Computed values

MnSnTi2O6 (space group R3, no. 146) was studied in SCAN, where its magnetic moment per atom equals 0.50 μB per atom.